DFT results

According to DFT (r2SCAN), the Ho-V-Sn compound HoV$_{6}$Sn$_{6}$ [P6/mmm] has a shear modulus of 88 GPa and an elastic modulus of 216 GPa.

At the DFT (r2SCAN) level, V$_{2}$P$_{2}$O$_{7}$ [C2/c] shows a shear modulus of 66 GPa and an elastic modulus of 168 GPa.

At the DFT (r2SCAN) level, NaAlO$_{2}$ (sodium aluminum oxide) [Pbca] shows a shear modulus of 48 GPa and an elastic modulus of 120 GPa.

According to r²SCAN+rVV10, MgZnSe$_{2}$ (magnesium zinc selenide) [P-4m2] has a shear modulus of 22 GPa and an elastic modulus of 58 GPa.

According to DFT (r2SCAN), Ti$_{2}$B$_{2}$N [R-3m] has a shear modulus of 214 GPa and an elastic modulus of 508 GPa.

According to DFT (r2SCAN), AgScSe$_{2}$ (silver scandium selenide) [R3m] has a shear modulus of 18 GPa and an elastic modulus of 50 GPa.

At the r²SCAN+rVV10 level, Hg$_{4}$ZnBr$_{10}$ (mercury zinc bromide) [R-3m] shows a shear modulus of 6 GPa and an elastic modulus of 17 GPa.

According to r²SCAN+U, CuNb$_{2}$O$_{6}$ (copper niobium oxide) [I222] has a shear modulus of 82.4 GPa and an elastic modulus of 213 GPa.

Measurements on SrZrO3 (Pnma) find a Young's modulus of 170 GPa (perovskite). According to DFT (r2SCAN), orthorhombic SrZrO$_{3}$ [Pnma] has a shear modulus of 90 GPa and an elastic modulus of 227 GPa.

At the DFT (r2SCAN) level, PtSn2O6 [P42/mnm] shows a shear modulus of 95 GPa and an elastic modulus of 250 GPa.

According to DFT (r2SCAN), Fe3Co3Ga2 [Pmmm] has a shear modulus of 84 GPa and an elastic modulus of 218 GPa.

At the r²SCAN+rVV10 level, LaBe$_{2}$B$_{3}$O$_{8}$ [P1] shows a shear modulus of 116 GPa and an elastic modulus of 286 GPa.

At the r²SCAN+rVV10 level, NaAsTeO$_{6}$ [P321] shows a shear modulus of 76 GPa and an elastic modulus of 193 GPa.

According to DFT (PBEsol), ZrSn$_{2}$O$_{6}$ (zirconium tin oxide) [Cmmm] has a shear modulus of 90 GPa and an elastic modulus of 234 GPa.

According to r²SCAN+rVV10, orthorhombic SiS2 [Ibam] has a shear modulus of 8 GPa and an elastic modulus of 21 GPa.

At the r²SCAN+rVV10 level, Cs3TaTe2S2 [Pnma] shows a shear modulus of 6.3 GPa and an elastic modulus of 16.6 GPa.

According to r²SCAN+rVV10, MgSb$_{2}$S$_{4}$ [Pnma] has a shear modulus of 23 GPa and an elastic modulus of 57 GPa.

According to DFT (r2SCAN), Ti3MoC4 [P63/mmc] has a shear modulus of 212 GPa and an elastic modulus of 511 GPa.

According to DFT (r2SCAN), Sr$_{4}$PbO$_{5}$ (strontium lead oxide) [I4] has a shear modulus of 51 GPa and an elastic modulus of 129 GPa.

According to DFT (r2SCAN), Ti$_{2}$InC MAX phase has a shear modulus of 106 GPa and an elastic modulus of 254 GPa.

At the DFT (PBEsol) level, Fe3Te [P4/nmm] shows a shear modulus of 39 GPa and an elastic modulus of 91 GPa.

At the r²SCAN+rVV10 level, Li$_{2}$Ge$_{2}$S$_{5}$ [Imm2] shows a shear modulus of 12 GPa and an elastic modulus of 33 GPa.

At the r²SCAN+U level, Mg$_{2}$NiO$_{3}$ (magnesium nickel oxide) [Immm] shows a shear modulus of 127 GPa and an elastic modulus of 308 GPa.

At the DFT (r2SCAN) level, HfTa3Ge4As3Se [P4mm] shows a shear modulus of 96 GPa and an elastic modulus of 235 GPa.

According to r²SCAN+U, K$_{4}$Ni$_{3}$F$_{10}$ (potassium nickel fluoride) [I4/mmm] has a shear modulus of 35 GPa and an elastic modulus of 90 GPa.

At the r²SCAN+U level, CaV2O4 [P21] shows a shear modulus of 59 GPa and an elastic modulus of 152 GPa.

According to DFT (r2SCAN), LiY2Mg2AlB12 [Pnma] has a shear modulus of 155 GPa and an elastic modulus of 355 GPa.

At the DFT (r2SCAN) level, Hf2TiGeO8 [I-4] shows a shear modulus of 62 GPa and an elastic modulus of 170 GPa.

According to DFT (r2SCAN), Cu$_{3}$As (copper arsenide) [P6$_{3}$cm] has a shear modulus of 22 GPa and an elastic modulus of 62 GPa.

According to r²SCAN+rVV10, Li$_{4}$YZnP$_{3}$ (lithium yttrium zinc phosphide) [R3m] has a shear modulus of 56 GPa and an elastic modulus of 130 GPa.

At the r²SCAN+rVV10 level, V5SbO15 [P4/n] shows a shear modulus of 45 GPa and an elastic modulus of 105 GPa.

According to DFT (PBEsol), Zr$_{3}$Cu$_{2}$AlN (zirconium copper aluminum nitride) [Fd-3m] has a shear modulus of 82 GPa and an elastic modulus of 211 GPa.